Calculated properties

1. RbKN<sub>6</sub> (space group I422, #97): HSE06 theoretical electronic band gap 5.51 eV
2. SrIn<sub>5</sub> (space group P6/mmm, #191), (10-10) face, film 17.9 angstroms in thickness: HSEsol theoretical electronic band gap 0.00 eV
3. Ba<sub>6</sub>NiCu (space group P-31c, #163), (11-20) face, film 7.6 angstroms in thickness: SG4 theoretical electronic band gap 0.00 eV
4. V2Au3 (space group P4/nmm): r²SCAN theoretical electronic band gap 0.00 eV
5. Ca<sub>4</sub>Co<sub>3</sub>NiO<sub>4</sub> (space group Fmmm, #69): HISS theoretical electronic band gap 0.00 eV
6. BaCuSbSe<sub>3</sub> (space group P2<sub>1</sub>/m, #11), (010) face, film 8.2 angstroms in thickness: r²SCAN theoretical electronic band gap 1.25 eV
7. Hf5NbRu4 (space group P4/mmm): r2SCAN+rVV10 theoretical electronic band gap 0.00 eV
8. SrPd<sub>4</sub>Bi<sub>2</sub> (space group P4<sub>2</sub>/mnm, #136): BEEF-vdW theoretical electronic band gap 0.00 eV
9. K<sub>2</sub>NaScF<sub>6</sub> (space group I4/m, #87), (100) face, film 8.9 angstroms in thickness: HSE12s theoretical electronic band gap 7.23 eV
10. Sc5Au4In (space group P4/mmm): HISS theoretical electronic band gap 0.00 eV
11. Mg<sub>3</sub>Au<sub>2</sub>In (space group P4/mmm, #123), (101) face, film 12.5 angstroms in thickness: HSE03+SOC theoretical electronic band gap 0.00 eV
12. KRhSe<sub>2</sub> (space group R-3m, #166), (11-20) face, film 9.6 angstroms in thickness: revTPSS theoretical electronic band gap 0.21 eV